Simulation summary

r2SCAN meta-GGA predicts that Na<sub>5</sub>Li(O<sub>2</sub>)(SO<sub>4</sub>)<sub>2</sub> (I4mm) has a net moment of 0.00 μB per atom.
r2SCAN meta-GGA predicts that Sr<sub>3</sub>WO<sub>6</sub> (P2<sub>1</sub>/c) has a net moment of 0.00 μB per atom.
r2SCAN meta-GGA predicts that Ca5Pd2Au (I4/mcm) has a net moment of 0.00 μB per atom.
r2SCAN meta-GGA predicts that Ti<sub>5</sub>NbC<sub>4</sub> (C2/m) (remark: the magnetic order is undecided) has a net moment of 0.06 μB per atom.
r²SCAN+rVV10 predicts that SrO2 (I4/mmm) has a net moment of 0.00 μB per atom.
r2SCAN meta-GGA predicts that L21 Rh<sub>2</sub>TiSn (remark: the magnetic order is undecided) has a net moment of 0.25 μB per atom.
DFT (PBEsol) gives NiBi (Cmcm) a net moment of 0.00 μB per atom.
r2SCAN meta-GGA predicts that PrSi<sub>2</sub> (I4<sub>1</sub>/amd) (remark: 4f moments left out) has a net moment of 0.00 μB per atom.
r²SCAN+rVV10 predicts that MgAl<sub>4</sub>As<sub>4</sub>Te (Cmc2<sub>1</sub>) has a net moment of 0.00 μB per atom.
HSE06 hybrid DFT predicts that ZnO (Immm) has a net moment of 0.00 μB per atom. When ZnO (P63mc) is measured, the saturation moment per atom is 0.0045 μB (298 K, defect-induced, 480 nm sputtered oxygen-tuned film; thicker films diamagnetic, SQUID magnetometry).
r2SCAN meta-GGA gives Sr3Cu2Sc2O5Te2 (I4/mmm) a net moment of 0.00 μB per atom.
r2SCAN meta-GGA predicts that Y2(AsO4)(PO4) (I-4m2) has a net moment of 0.00 μB per atom.
r2SCAN meta-GGA gives Nb4Ru5Sn4 (P-43m) a net moment of 0.00 μB per atom.
r2SCAN meta-GGA gives LiIr<sub>2</sub>Si<sub>2</sub> (I4/mmm) a net moment of 0.00 μB per atom.
r2SCAN meta-GGA predicts that Nb<sub>9</sub>Ga<sub>4</sub>C<sub>6</sub> (P-31m) has a net moment of 0.00 μB per atom.
r2SCAN meta-GGA gives CsTi<sub>6</sub>O<sub>6</sub>N<sub>3</sub> (P-31m) a net moment of 0.00 μB per atom.
HSE06 hybrid DFT predicts that Y2Be2FeSi2O10 (P21/c) (remark: the magnetic order is undecided) has a net moment of 0.24 μB per atom.
r2SCAN meta-GGA gives BiW2Se3SBr2Cl (P-1) a net moment of 0.00 μB per atom.
r2SCAN meta-GGA gives ZrPtIn (P-62c) a net moment of 0.00 μB per atom.
r²SCAN+rVV10 predicts that Tl<sub>2</sub>Ti<sub>4</sub>O<sub>9</sub> (P-3c1) has a net moment of 0.00 μB per atom.
r²SCAN+rVV10 predicts that W<sub>23</sub>Sn<sub>3</sub>Bi<sub>3</sub> (P4mm) has a net moment of 0.00 μB per atom.
r2SCAN meta-GGA predicts that norsethite BaMg(CO<sub>3</sub>)<sub>2</sub> (R-3c) has a net moment of 0.00 μB per atom.
r2SCAN meta-GGA predicts that Ti<sub>2</sub>V<sub>2</sub>GaC<sub>3</sub> (P6<sub>3</sub>/mmc) has a net moment of 0.00 μB per atom.
r2SCAN meta-GGA predicts that MnCo (P4/mmm) has a net moment of 0.52 μB per atom.
HSE06 hybrid DFT predicts that Ge<sub>2</sub>O<sub>3</sub> (R-3) has a net moment of 0.00 μB per atom.
r2SCAN meta-GGA predicts that KSbO3-type AgBiO<sub>3</sub> has a net moment of 0.00 μB per atom.
r²SCAN+rVV10 predicts that Ca(HSO<sub>4</sub>)<sub>2</sub> (P-1) has a net moment of 0.00 μB per atom.
r²SCAN+rVV10 gives Ca3V2O8 (R-3m) a net moment of 0.00 μB per atom.
r2SCAN meta-GGA predicts that CsNbTeO<sub>6</sub> (Ima2) has a net moment of 0.00 μB per atom.
r2SCAN meta-GGA gives GeW<sub>2</sub>Si<sub>3</sub>O<sub>14</sub> (P2) a net moment of 0.00 μB per atom.
HSE06 hybrid DFT predicts that AgZn2ScO4 (P-3m1) has a net moment of 0.00 μB per atom.
r2SCAN meta-GGA predicts that Y<sub>2</sub>MgGeO<sub>6</sub> (P2<sub>1</sub>/c) has a net moment of 0.00 μB per atom.